Calculated properties

DD-RSH-CAM gives AlInZnS$_4$ in I-4 (biaxial ε$_∥$ = -3%, (100) plane) a computed smallest direct gap of 3.819 eV. WC predicts that Ta$_2$ZrWGe$_2$ in I4mm has a computed band gap of 0.00 eV. LDA gives Ca2PI in R-3m an elastic constant C33 of 62.73 GPa, an elastic constant C44 of 24.94 GPa, a Poisson's ratio (Hill average) of 0.240, a longitudinal speed of sound in a polycrystal of 4.574 km/s, a transverse speed of sound in a polycrystal of 2.675 km/s and an elastic Debye temperature of 293.1 K. AM05 gives IrRhZnSi in F-43m a density of states within about 0.2 eV of the Fermi level of 0.460 states/eV per atom and a mean Fermi velocity of 3.965 10⁵ m/s.